## L21 NbNi₂Ga, (110) slab, film 6.3 angstroms in thickness
DFT (PBEsol) results
calculated band gap: 0.00 eV
experimental value: bulk NbNi2Ga (Heusler, Fm-3m): band gap 0 eV (a metal, no gap)

## LaMn4Se8 in R-3m, neutral Mn vacancy (site 2 of 2), 26-atom cell
HSE06 hybrid DFT results
net spin moment of the cell: 23 μB
largest spin moment on one atom: 4.049 μB

## monoclinic Ti₂Te₃ in #12, (100) slab, film 12.0 angstroms in thickness
r2SCAN meta-GGA results
surface energy: 0.12 J/m2

## BaTeI in Immm, (010) surface, 16.2 Å film
HSE12 results
ionization energy: 5.39 eV

## rhombohedral LuTlS₂ in #166, (112̄0) slab, film 7.7 angstroms in thickness
r2SCAN meta-GGA results
electron affinity: 3.03 eV

## tetragonal YNi₄Sb₂ in #136, (100) slab, film 3.7 angstroms in thickness
DFT (PBEsol) results
work function: 4.44 eV

## B19′ NiTi, (001) slab, film 18.6 angstroms in thickness
PET-OMat-S (machine-learned potential) results
surface energy: 1.63 J/m2

## orthorhombic TiV₅ in #65, (100) slab, film 8.6 angstroms in thickness
r2SCAN meta-GGA results
surface energy: 2.43 J/m2

## orthorhombic K₂PdS₂ in #71, (100) slab, film 10.8 angstroms in thickness
r2SCAN+D3(BJ) results
ionization energy: 2.88 eV

## trigonal SrGa₂Si₂ in #164
DFT (PBEsol) results
energy of formation: -0.24 eV/atom

## padmaite (PdBiSe), (001) slab, film 9.6 angstroms in thickness
r2SCAN meta-GGA results
mean distance to the nearest neighbour: 2.622 Å
distance between the film's outermost nuclei: 8.035 Å
shortest distance between two atoms: 2.560 Å

## monoclinic Y₂ScGaC₂O₂ in #10
HSE06 hybrid DFT results
calculated band gap: 1.17 eV

## WMo2SnS8 in P-6m2, neutral S vacancy (site 3 of 4), 48-atom cell
rVV10 results
density of states within about 0.4 eV of the Fermi level: 0.159 states/eV per atom

## monoclinic gallium orthovanadate (GaVO₄) in #12
HSE06 hybrid DFT results
lattice constant a: 11.97 Å
lattice constant b: 3.599 Å
lattice constant c: 6.623 Å
density: 4.504 g/cm³
mean distance to the nearest neighbour: 1.758 Å
β of the conventional cell: 107.4 °

## monoclinic Zr₂IrZn in #11
MACE-MPA-0 (machine-learned potential) results
shear modulus (Hill average): 44.35 GPa
Young's modulus (Hill average): 118.7 GPa
Poisson's ratio (Hill average): 0.338
longitudinal speed of sound in a polycrystal: 4.332 km/s
transverse speed of sound in a polycrystal: 2.145 km/s
elastic Debye temperature: 268.9 K

## HfTiSe3Te in P21/m, Bi substituting for Ti, 1 in 4
optB86b-vdW results
remark: doubtful: the average over energy may be far from the value at the Fermi level itself, and can even change the other way
density of states within about 0.4 eV of the Fermi level: 0.324 states/eV per atom

## orthorhombic Mg₄La₂PtAg in #38, (010) slab, film 8.8 angstroms in thickness
r2SCAN+SOC results
remark: doubtful: it includes the strain energy of another functional's geometry
surface energy: 0.97 J/m2

## FeCoSi, (010)-oriented film, ca. 7 Å thick
DFT-LDA results
work function: 4.95 eV

## orthorhombic BeHgZn₃Te₅ in #44
HSE06 hybrid DFT results
calculated band gap: 1.79 eV

## orthorhombic Pb₅S₃SeTe in #44
r2SCAN meta-GGA results
lattice constant a: 4.320 Å
lattice constant b: 6.165 Å
lattice constant c: 21.68 Å

## VMo in Fd-3m, (110) surface, 17.2 Å film
r2SCAN+D3(BJ)-ATM results
work function: 4.72 eV

## monoclinic TeAsI in #11, nanosheet, N = 2 layers
r2SCAN+D3(BJ) results
cleavage energy: 0.27 J/m2

## monoclinic Pb₄Sn₄S₂TeSe₅ in #6
PET-MAD-S 1.6 (machine-learned potential) results
shear modulus (Hill average): 16.01 GPa
Young's modulus (Hill average): 39.67 GPa
highest zone-centre vibration of the computed cell: 215.5 cm⁻¹
energy of mixing from Pb2Sn2SSe3 and Pb2Sn2STe3 in the R-3m structure: 5.429 meV/atom
Poisson's ratio (Hill average): 0.239
longitudinal speed of sound in a polycrystal: 2.623 km/s

## AgBiW2O8 in I-4, neutral Li interstitial, 24-atom cell, from the pure elements
r2SCAN meta-GGA results
defect formation energy: -0.54 eV

## tetragonal NbMoNi₂Al₄ in #115, neutral Mo-on-Al antisite (next to 4 Al, 2 Mo, 2 Nb and 4 Ni), 32-atom supercell, referenced to the pure elements
DFT (PBEsol) results
defect formation energy: 0.71 eV

## monoclinic VNbO₄ in #15
DFT (PBEsol) results
energy of formation: -2.51 eV/atom

## tetragonal silver mercuric iodide (Ag₂HgI₄) in #121, (101) slab, film 17.0 angstroms in thickness
r2SCAN+SOC results
remark: doubtful: it includes the strain energy of another functional's geometry
surface energy: 0.10 J/m2

## triclinic RbLiSnBr₅Cl in #1
AM05 results
energy of formation: -1.27 eV/atom

## Na2HOBr in P21/m
MACE-MPA-0+D3(BJ) (machine-learned potential) results
remark: without LO-TO splitting
top optical phonon: 3630 cm-1

## SrPd2Sb in Pnma, (100) surface, 7.8 Å film
DFT (PBEsol) results
surface energy: 1.07 J/m2

## monoclinic Mg₃Sc₂SiO₈ in #8
TPSS results
remark: doubtful: it includes the strain energy of another functional's geometry
energy of formation: -3.05 eV/atom

## CaCl2 in Pbcn, Bi substituting for Ca, 1 in 8
r2SCANh results
calculated widest gap near the Fermi level: 2.852 eV
calculated gap between filled and empty levels: 1.927 eV
net spin moment of the cell: 1 μB
largest spin moment on one atom: 0.442 μB
experimental value: undoped CaCl2 (Pnnm): band gap 10.5 eV (single crystal, XPS and quantum yield)